Relaxed structures from a DFT study of Be on Ga's site next to interstitial H in Ga2O3 (C2/m); on the Ga site with 4 O at a mean 1.84 Å

They can include metastable forms, forms that only their symmetry keeps from distorting, and reference structures, such as a clean host or a free molecule. Many lattices were held, and may come from another functional. Learned potentials proposed many of the starting structures, and made any amorphous part.

A supercell with the defect (1 Be, 67 Ga, 1 H and 102 O atoms, charge +1, net moment 1 μB), relaxed in HSE06:
171
Lattice="-3.3507 -4.5598 -11.2842 -1.3888 -12.1593 5.641 -10.8679 6.0797 -5.6454" pbc="T T T"
Ga -13.511 1.511 -15.266
O -13.076 -4.567 -13.49
O -13.056 -1.527 -13.492
O -13.048 1.521 -13.49
Ga -10.167 0.009 -12.952
Ga -10.194 -3.021 -12.931
O -9.192 -1.518 -12.645
O -9.259 -4.562 -12.428
Ga -13.437 -6.095 -12.342
Ga -13.416 -3.043 -12.341
Ga -13.375 -0.002 -12.33
O -11.554 -6.071 -11.655
O -5.385 -4.579 -11.629
O -11.53 -3.059 -11.64
O -11.501 -0.012 -11.647
O -13.566 -7.601 -10.924
O -7.512 -6.101 -10.865
O -13.616 -4.559 -10.924
O -7.422 -3.062 -10.907
O -13.56 -1.533 -10.914
Ga -11.77 -4.578 -10.275
Ga -11.663 -10.624 -10.249
Ga -11.625 -7.58 -10.248
Ga -5.573 -6.095 -10.246
Ga -5.539 -3.055 -10.222
Ga -11.669 -1.529 -10.237
Ga -11.672 1.516 -10.228
O -9.673 -4.699 -10.061
O -9.717 -7.467 -9.95
O -3.647 -6.079 -9.901
O -9.749 -1.568 -9.916
O -9.762 1.503 -9.911
Be -8.804 -6.177 -9.846
Ga -8.807 -9.026 -9.64
Ga -8.736 -3.071 -9.623
Ga -8.783 -0.025 -9.625
O -12.004 -12.146 -9.086
O -11.982 -9.093 -9.093
O -5.903 -7.589 -9.054
O -12.023 -6.061 -9.095
O -11.954 -3.076 -9.095
O -5.904 -1.538 -9.07
O -12.003 -0.015 -9.079
O -12.009 3.039 -9.074
O -5.91 -4.591 -9.04
H -7.396 -5.934 -8.282
O -8.347 -6.038 -8.12
O -8.328 -12.164 -7.859
O -8.341 -9.108 -7.861
O -8.35 -3.056 -7.852
O -8.328 -0.004 -7.848
Ga -5.45 -10.647 -7.308
Ga -11.552 -9.111 -7.313
Ga -5.392 -7.608 -7.297
Ga -11.577 -6.078 -7.323
Ga -5.369 -4.551 -7.284
Ga -11.564 -3.042 -7.305
Ga -5.434 -1.519 -7.299
Ga -11.567 -0.001 -7.298
Ga -11.57 3.038 -7.294
O -10.557 -7.579 -7.052
O -10.549 -4.57 -7.098
O -4.469 -12.168 -7.017
O -10.572 -10.632 -7.013
O -4.45 -9.136 -7.008
O -4.416 -6.086 -6.997
O -4.423 -3.024 -7.006
O -10.579 -1.524 -7.013
O -10.58 1.519 -7.008
O -10.571 4.554 -7.012
Ga -8.665 -13.685 -6.699
Ga -8.664 -10.648 -6.71
Ga -8.682 -7.643 -6.683
Ga -8.688 -4.517 -6.655
Ga -2.511 -3.033 -6.686
Ga -8.672 -1.505 -6.688
Ga -8.669 1.524 -6.686
O -6.796 -7.558 -6.064
O -6.786 -4.588 -6.061
O -6.784 -13.696 -6.009
O -6.788 -10.634 -6.01
O -12.886 -9.112 -6.01
O -12.898 -6.075 -6.015
O -6.781 -1.533 -6.005
O -6.776 1.515 -5.997
O -8.845 -6.076 -5.372
O -8.831 -12.174 -5.283
O -8.832 -9.118 -5.282
O -2.685 -4.558 -5.271
O -8.829 -3.036 -5.277
O -2.695 -1.516 -5.266
O -8.831 -0.001 -5.27
O -8.822 3.037 -5.271
Ga -6.954 -12.176 -4.593
Ga -6.956 -9.133 -4.59
Ga -13.062 -7.601 -4.592
Ga -6.921 -6.079 -4.632
Ga -6.932 -3.025 -4.587
Ga -6.94 0.008 -4.596
Ga -6.932 3.049 -4.594
O -5.029 -15.208 -4.255
O -5.046 -12.174 -4.267
O -5.051 -9.107 -4.282
O -11.142 -7.605 -4.291
O -5.021 -6.073 -4.282
O -11.143 -4.564 -4.317
O -5.026 -3.043 -4.285
O -11.164 -1.519 -4.276
O -11.169 1.526 -4.265
O -5.037 0.001 -4.238
Ga -4.033 -13.683 -3.981
Ga -4.086 -10.64 -3.976
Ga -10.174 -9.133 -3.976
Ga -4.042 -7.597 -3.982
Ga -10.161 -6.083 -4.004
Ga -4.027 -4.556 -3.971
Ga -10.183 -3.037 -3.98
Ga -4.041 -1.52 -3.971
Ga -10.183 0.004 -3.98
Ga -10.172 3.042 -3.983
O -7.295 -7.589 -3.471
O -7.292 -4.568 -3.476
O -7.289 -10.65 -3.436
O -7.263 -1.503 -3.421
O -7.256 1.516 -3.419
O -3.574 -13.672 -2.205
O -3.597 -10.636 -2.211
O -9.708 -9.122 -2.206
O -3.576 -7.602 -2.213
O -9.709 -6.076 -2.227
O -3.587 -4.548 -2.196
O -9.717 -3.044 -2.214
O -3.638 -1.514 -2.181
O -3.639 1.487 -2.182
Ga -6.83 -10.641 -1.66
Ga -6.834 -7.601 -1.688
Ga -6.836 -4.577 -1.693
Ga -6.851 -1.54 -1.641
O -5.843 -12.159 -1.36
O -5.846 -9.118 -1.391
O -5.839 -6.087 -1.401
O -11.967 -4.565 -1.375
O -5.861 -3.054 -1.403
Ga -10.047 -7.595 -1.055
Ga -3.929 -6.076 -1.053
Ga -3.929 -12.156 -1.045
Ga -3.934 -9.116 -1.05
Ga -10.053 -4.559 -1.045
Ga -3.961 -3.034 -1.007
Ga -3.924 -0.031 -0.987
O -2.034 -9.129 -0.372
O -8.16 -7.595 -0.376
O -2.04 -6.079 -0.362
O -8.157 -4.551 -0.378
O -2.046 -3.029 -0.352
O -4.095 -10.641 0.367
O -4.092 -7.599 0.353
O -10.21 -6.076 0.358
O -4.096 -4.553 0.364
Ga -2.202 -10.644 1.044
Ga -2.208 -7.599 1.045
Ga -2.215 -4.559 1.053
O -6.41 -9.104 1.37
O -6.405 -6.032 1.362
Ga -5.435 -7.565 1.648
Ga -5.434 -10.632 1.669
O -2.532 -12.161 2.21
O -2.542 -9.128 2.2
O -2.55 -6.08 2.204
Ga -2.081 -12.167 3.988
Ga -2.095 -9.132 3.977
